First-principles data

We ran r²SCAN on Au2Zn15Zr2 (R-3m) and found that its real part of the dielectric function at 633 nm is 0.60 and its absorptive part ε2 of the complex permittivity for 633 nm light is 19.